cubic SrTiO₃, Rh substitutional on Ti
functional: r2SCAN
remark: the spin is unsure
local magnetic moment on the Rh atom in charge state 0, within its PAW sphere: 0.62 μ_B